First-principles data

- trigonal RbLiPtF$_6$ (space group P312): DFT (r2SCAN) elastic constant C$_{33}$ 48.21 GPa, elastic constant C$_{44}$ 14.26 GPa, Poisson's ratio (Voigt–Reuss–Hill average) 0.315, longitudinal sound velocity v$_l$ (polycrystalline) 3.160 km s⁻¹, transverse sound velocity v$_t$ of the polycrystalline aggregate 1.643 km s⁻¹, θ$_D$^el 215.2 K
- trigonal CoGe$_4$ (space group P3$_1$21), in the RuGe$_4$ lattice: DFT (r2SCAN) elastic constant C$_{33}$ 159.6 GPa, elastic constant C$_{44}$ 47.93 GPa, Poisson's ratio (Voigt–Reuss–Hill average) 0.189, longitudinal sound velocity v$_l$ (polycrystalline) 4.532 km s⁻¹, transverse sound velocity v$_t$ of the polycrystalline aggregate 2.806 km s⁻¹, θ$_D$^el 355.4 K
- tetragonal Pd$_{10}$AlGaAs$_2$ (space group I4/mmm): DFT (PBEsol) elastic constant C$_{33}$ 262.2 GPa, elastic constant C$_{44}$ 85.17 GPa, Poisson's ratio (Voigt–Reuss–Hill average) 0.323, longitudinal sound velocity v$_l$ (polycrystalline) 5.199 km s⁻¹, transverse sound velocity v$_t$ of the polycrystalline aggregate 2.658 km s⁻¹, θ$_D$^el 359.0 K
- tetragonal Rb$_2$SCl$_4$ (space group I4/mmm): hybrid DFT (HSE06) elastic constant C$_{33}$ 20.79 GPa, elastic constant C$_{44}$ 5.79 GPa, Poisson's ratio (Voigt–Reuss–Hill average) 0.267, longitudinal sound velocity v$_l$ (polycrystalline) 2.778 km s⁻¹, transverse sound velocity v$_t$ of the polycrystalline aggregate 1.567 km s⁻¹, θ$_D$^el 160.5 K
- Zr3MoCN3 (space group P4/mmm): hybrid DFT (HSE06) elastic constant C$_{33}$ 634.5 GPa, elastic constant C$_{44}$ 150.3 GPa, Poisson's ratio (Voigt–Reuss–Hill average) 0.255, longitudinal sound velocity v$_l$ (polycrystalline) 8.134 km s⁻¹, transverse sound velocity v$_t$ of the polycrystalline aggregate 4.663 km s⁻¹, θ$_D$^el 682.5 K
- rhombohedral Re$_2$CrMn$_3$ (space group R$\bar{3}$m): DFT (r2SCAN) elastic constant C$_{33}$ 597.0 GPa, elastic constant C$_{44}$ 171.1 GPa, Poisson's ratio (Voigt–Reuss–Hill average) 0.289, longitudinal sound velocity v$_l$ (polycrystalline) 6.460 km s⁻¹, transverse sound velocity v$_t$ of the polycrystalline aggregate 3.520 km s⁻¹, θ$_D$^el 512.8 K
- tetragonal Ni$_2$CuIn (space group P4/mmm): DFT (PBEsol) elastic constant C$_{33}$ 214.5 GPa, elastic constant C$_{44}$ 105.7 GPa, Poisson's ratio (Voigt–Reuss–Hill average) 0.311, longitudinal sound velocity v$_l$ (polycrystalline) 5.190 km s⁻¹, transverse sound velocity v$_t$ of the polycrystalline aggregate 2.715 km s⁻¹, θ$_D$^el 386.8 K
- tetragonal Ba$_2$TaTiO$_6$ (space group P4/mmm): DFT (r2SCAN) elastic constant C$_{33}$ 310.6 GPa, elastic constant C$_{44}$ 108.9 GPa, Poisson's ratio (Voigt–Reuss–Hill average) 0.243, longitudinal sound velocity v$_l$ (polycrystalline) 6.642 km s⁻¹, transverse sound velocity v$_t$ of the polycrystalline aggregate 3.868 km s⁻¹, θ$_D$^el 539.2 K
- trigonal InAl$_3$P$_3$As (space group P3m1), in the GaAl$_3$P$_3$As lattice: DFT (PBEsol) elastic constant C$_{33}$ 180.1 GPa, elastic constant C$_{44}$ 29.41 GPa, Poisson's ratio (Voigt–Reuss–Hill average) 0.331, longitudinal sound velocity v$_l$ (polycrystalline) 6.416 km s⁻¹, transverse sound velocity v$_t$ of the polycrystalline aggregate 3.224 km s⁻¹, θ$_D$^el 390.3 K
- Ti2SiPTe2 (space group P-4m2): r2SCAN+D3(BJ) elastic constant C$_{33}$ 56.34 GPa, elastic constant C$_{44}$ 21.87 GPa, Poisson's ratio (Voigt–Reuss–Hill average) 0.215
- YHBrI (space group P-3m1): rev-vdW-DF2 elastic constant C$_{33}$ 31.06 GPa, elastic constant C$_{44}$ 6.93 GPa, Poisson's ratio (Voigt–Reuss–Hill average) 0.244
- tetragonal Hf$_2$Cu$_2$GeSiAs$_2$ (space group P$\bar{4}$m2): DFT (PBEsol) elastic constant C$_{33}$ 191.1 GPa, elastic constant C$_{44}$ 81.22 GPa, Poisson's ratio (Voigt–Reuss–Hill average) 0.256, longitudinal sound velocity v$_l$ (polycrystalline) 5.027 km s⁻¹, transverse sound velocity v$_t$ of the polycrystalline aggregate 2.878 km s⁻¹, θ$_D$^el 380.1 K
- TiAl4 (space group I4/m): DFT (PBEsol) elastic constant C$_{33}$ 160.6 GPa, elastic constant C$_{44}$ 62.63 GPa, Poisson's ratio (Voigt–Reuss–Hill average) 0.302
- Ba6MgLi (space group I4/mmm): hybrid DFT (HSE06) elastic constant C$_{33}$ 16.06 GPa, elastic constant C$_{44}$ 8.99 GPa, Poisson's ratio (Voigt–Reuss–Hill average) 0.208, longitudinal sound velocity v$_l$ (polycrystalline) 2.472 km s⁻¹, transverse sound velocity v$_t$ of the polycrystalline aggregate 1.500 km s⁻¹, θ$_D$^el 129.3 K
- trigonal Na$_2$SnF$_6$ (space group P$\bar{3}$1m): DFT (PBEsol) elastic constant C$_{33}$ 68.99 GPa, elastic constant C$_{44}$ 33.66 GPa, Poisson's ratio (Voigt–Reuss–Hill average) 0.279, longitudinal sound velocity v$_l$ (polycrystalline) 4.466 km s⁻¹, transverse sound velocity v$_t$ of the polycrystalline aggregate 2.473 km s⁻¹, θ$_D$^el 342.2 K
- tetragonal Sc$_4$RuIr (space group I422), pressurized to 4 GPa: DFT (r2SCAN) elastic constant C$_{33}$ 220.6 GPa, elastic constant C$_{44}$ 16.19 GPa, Poisson's ratio (Voigt–Reuss–Hill average) 0.377, longitudinal sound velocity v$_l$ (polycrystalline) 4.913 km s⁻¹, transverse sound velocity v$_t$ of the polycrystalline aggregate 2.185 km s⁻¹, θ$_D$^el 273.8 K
- tetragonal TaW$_7$ (space group I4/mmm): DFT (PBEsol) elastic constant C$_{33}$ 518.9 GPa, elastic constant C$_{44}$ 140.6 GPa, Poisson's ratio (Voigt–Reuss–Hill average) 0.296, longitudinal sound velocity v$_l$ (polycrystalline) 5.128 km s⁻¹, transverse sound velocity v$_t$ of the polycrystalline aggregate 2.761 km s⁻¹, θ$_D$^el 365.1 K
- Cu8Al (space group I4/mmm): DFT (PBEsol) elastic constant C$_{33}$ 197.0 GPa, elastic constant C$_{44}$ 92.11 GPa, Poisson's ratio (Voigt–Reuss–Hill average) 0.343, longitudinal sound velocity v$_l$ (polycrystalline) 5.268 km s⁻¹, transverse sound velocity v$_t$ of the polycrystalline aggregate 2.575 km s⁻¹, θ$_D$^el 380.2 K
- tetragonal Co$_4$NiAl$_5$ (space group P4/mmm): DFT (PBEsol) elastic constant C$_{33}$ 226.0 GPa, elastic constant C$_{44}$ 146.7 GPa, Poisson's ratio (Voigt–Reuss–Hill average) 0.279, longitudinal sound velocity v$_l$ (polycrystalline) 7.133 km s⁻¹, transverse sound velocity v$_t$ of the polycrystalline aggregate 3.950 km s⁻¹, θ$_D$^el 582.9 K
- Mg4IrPtAl2 (space group P-6m2): DFT (PBEsol) elastic constant C$_{33}$ 129.8 GPa, elastic constant C$_{44}$ 51.61 GPa, Poisson's ratio (Voigt–Reuss–Hill average) 0.286, longitudinal sound velocity v$_l$ (polycrystalline) 5.074 km s⁻¹, transverse sound velocity v$_t$ of the polycrystalline aggregate 2.778 km s⁻¹, θ$_D$^el 355.5 K
- trigonal Hf$_6$N$_6$TeS$_2$ (space group P$\bar{3}$1m): DFT (PBEsol) elastic constant C$_{33}$ 269.1 GPa, elastic constant C$_{44}$ 95.04 GPa, Poisson's ratio (Voigt–Reuss–Hill average) 0.287, longitudinal sound velocity v$_l$ (polycrystalline) 5.239 km s⁻¹, transverse sound velocity v$_t$ of the polycrystalline aggregate 2.864 km s⁻¹, θ$_D$^el 388.0 K
- tetragonal MoOCl$_4$ (space group I4): rev-vdW-DF2 elastic constant C$_{33}$ 50.51 GPa, elastic constant C$_{44}$ 10.00 GPa, Poisson's ratio (Voigt–Reuss–Hill average) 0.223
- TaNi4Al3 (space group P4/mmm): DFT (PBEsol) elastic constant C$_{33}$ 230.3 GPa, elastic constant C$_{44}$ 129.9 GPa, Poisson's ratio (Voigt–Reuss–Hill average) 0.331, longitudinal sound velocity v$_l$ (polycrystalline) 5.791 km s⁻¹, transverse sound velocity v$_t$ of the polycrystalline aggregate 2.913 km s⁻¹, θ$_D$^el 422.1 K
- tetragonal Nb$_4$Pt$_5$Pd (space group P4/mmm): DFT (PBEsol) elastic constant C$_{33}$ 407.9 GPa, elastic constant C$_{44}$ 142.1 GPa, Poisson's ratio (Voigt–Reuss–Hill average) 0.307, longitudinal sound velocity v$_l$ (polycrystalline) 5.080 km s⁻¹, transverse sound velocity v$_t$ of the polycrystalline aggregate 2.682 km s⁻¹, θ$_D$^el 356.9 K